[LAK ΔSCF on r2SCAN geometries] InGaZnO4 in the amorphous state, O atom (neighbours Ga at 1.98 Å (which has 4 O), In at 2.10 Å (5 O), Zn at 2.14 Å (4 O), In at 2.18 Å (5 O); 2.45 Å from the defect) at interstitial H (charge -1; as H on metal; nearest metals Zn at 1.7 Å, Ga at 1.8 Å, Zn at 2.7 Å, Ga at 2.9 Å and Zn at 3.0 Å) (remark: not checked against measurements; a learned potential made the glass; usually not the lowest form at this charge; without the cell's charged background, about 0.2 eV higher per unit of positive charge): O 1s binding energy relative to the average for oxygen in the defect-free film = -0.13 eV